Compound & Symmetry & System & Theory & Remark & Result & experimental value \\
\hline
CoNiGeSi & Pmn21 & (010) surface plane, film 10.6 angstroms in thickness & PET-OMat-S (machine-learned potential) & - & surface energy 1.85 J/m² & - \\
CuAlTe2 & I-42d & (110) surface plane, film 4.2 angstroms in thickness & DFT-PBEsol & - & EA 3.74 eV & - \\
WTiC2 & R-3m & (10-10) surface plane, film 3.5 angstroms in thickness & DFT-PBEsol & doubtful: it includes the strain energy of another functional's geometry & surface energy 3.12 J/m² & - \\
CoNi2Si6 & P-3m1 & (11-20) surface, 5.7 Å film & DFT-PBEsol & - & theoretical band gap 0.00 eV & - \\
CaBGeP & P4/nmm & (100) surface plane, film 8.0 angstroms in thickness & DFT-PBEsol & - & surface energy 0.73 J/m² & - \\
L11 NiCu & - & (10-10) surface plane, film 5.7 angstroms in thickness & PW91 & - & mean density of states in a window of roughly ±0.2 eV centred on EF 1.044 states/eV per atom; spin polarisation in the vicinity of the Fermi level -61.79 %; maximum local spin moment 0.642 Bohr magnetons & - \\
cubic Rb2S & - & - & DFT-PBE & - & lattice constant a 7.820 Å & a = 7.65 Å (antifluorite) \\
Y2Sc3N5 & C2/m & - & DFT (r2SCAN) & doubtful: it includes the strain energy of another functional's geometry & ΔEf -2.08 eV atom⁻¹ & - \\
Ni2In3 & - & (0001)-cut slab, thickness ~11 Å, Si replacing the outermost In atoms & DFT-PBEsol & - & theoretical band gap 0.00 eV & - \\
ordered Mg0.5Cd0.5Sn0.5Ge0.5O3 & R3 & - & DFT-PBEsol & - & second-order elastic constant C33 262.6 GPa; second-order elastic constant C44 83.69 GPa; highest zone-center phonon frequency of the computed cell 691.3 1/cm; ΔE_mix vs. R3 Mg2SnGeO6 and R3 Cd2SnGeO6 10.02 meV/atom; νH 0.290; longitudinal acoustic velocity (polycrystalline average) 6.784 km s⁻¹ & - \\
Cs2PdC2 & P-3m1 & B_{C} defect, 1 of 12 replaced & r2SCAN+D3(BJ) & doubtful & total spin magnetic moment of the cell 1 Bohr magnetons; maximum local spin moment 0.223 Bohr magnetons & - \\
Au2Ag5PdIn2 & Pm & - & SevenNet-l3i5 (machine-learned potential) & - & bulk elastic modulus 84 GPa & - \\